formula  symmetry  case  theory  longest distance from Al to its first shell of neighbours [Å]  strain normal to the (001) plane [%]
AlBiS  Cmc21  -2% biaxial strain in the (001) plane  r2SCAN meta-GGA  2.355  0.821